hybrid DFT (HSE06) run on As6 Ca5 Sn2 (Pbam), Al_Sn finished: trap level Et − Ev (0/-) = 0.01 eV, trap depth Ec − Et (0/-) = 0.79 eV
hybrid DFT (HSE06) run on AlN (P63mc), Si migration by the interstitial mechanism, wurtzite, charge +4 (remark: r2SCAN's barrier changed by +0.40 eV from the smaller supercell to the larger, so it may not be converged in the cell's size) finished: barrier to migration along the (0 0 1) plane = 2.85 eV
r²SCAN with HSE06 band edges run on Li1 O2 Sc1 (I41/amd), F_O (remark: further charges may be stable) finished: trap level Et − Ev (+/0) = 5.34 eV, trap depth Ec − Et (+/0) = 0.41 eV
r²SCAN+rVV10 run on RbBr·H2O (Pmma) finished: centre-to-centre layer separation in the crystal = 5.47 Å, closest atomic contact between neighboring layers = 2.35 Å
r²SCAN with HSE06 band edges run on Al3 In1 N4 (Cm), V_In finished: zero-phonon line for electron capture in charge state 0 = 1.79 eV, dFC (electron capture, initial charge state 0) = 0.47 eV, ⟨ħω⟩ (e⁻ capture, initial q = 0) = 66 meV, lower bound on the Huang–Rhys factor S for electron capture in charge state 0 = 7.2, configuration-coordinate crossing-point barrier for electron capture by the 0 charge state = 0.92 eV, photoluminescence peak energy for radiative recombination of a conduction-band electron with the defect in charge state 0 = 1.31 eV
r²SCAN+rVV10 with HSE06 band edges run on Ba1 P4 Te2 (Pnma), N_P, 8d: 0.07, 0.01, 0.46 (remark: further charges may be stable) finished: ZPL energy for hole capture by the -2 charge state = 1.34 eV, Franck–Condon shift for hole capture at charge -2 = 0.52 eV, mean phonon energy ħω for hole capture at q = -2 = 22 meV, ΔEb (classical, nonradiative hole capture, q = -2) = 0.33 eV, emission peak energy for radiative hole capture in charge state -2 = 0.82 eV, FWHM at 300 K of the luminescence from hole capture by a centre of charge -2 = 0.40 eV
hybrid DFT (HSE06) run on CsSmS2 (R-3m), (10-11) surface, ending in half a plane of Cs over S, from the bulk band edges (remark: 4f levels left out) finished: ionization potential = 4.67 eV
hybrid DFT (HSE06) run on c-Si, (Si_i + As_Si) complex (remark: As_Si–Si_i(0) has rearranged away from the named sites) finished: trap level Et − Ev (+/0) = 0.39 eV, trap depth Ec − Et (+/0) = 0.75 eV